* Sb(0001) deposited on Cu₂GeS₃(010): r²SCAN+rVV10 with HSE06 band edges (remark: this method failed a lab check: a barrier's change between two metals on one substrate) φ_Bn 0.60 eV, φ_Bp 0.63 eV